| compound | space group | theory | result |
|---|---|---|---|
| Ge2Ni2U | I4/mmm | r2SCAN meta-GGA | ⟨q_Bader⟩(U) 1.59 e; ⟨q_Bader⟩(Ni) -0.37 e; ⟨q_Bader⟩(Ge) -0.43 e |
| C22H24N2NiO8 | P-1 | r2SCAN+rVV10 | magnetic moment per atom 0.04 μB/atom |
| Br2In2O5Sr3 | I4/mmm | r2SCAN+rVV10 | conduction-band effective mass 0.33 mₑ |
| Ga3Mg3Pd2Ru | P-62m | r2SCAN meta-GGA | g(E_F) 0.32 per eV per atom |